DFT results

calcium stannate (10-14) (R-3)/barium tungstate (001) (I41/a) interface / r²SCAN+rVV10 / work of separation: 0.937 J/m² / minimum distance across the interface d_min: 2.23 Å / interface dipole potential: 0.389 eV
P-3m1 SnS2(0001) on R-3 ScCl3(0001) / r²SCAN+rVV10 / work of separation: 0.220 J/m² / minimum distance across the interface d_min: 3.69 Å / interface dipole potential: 0.0597 eV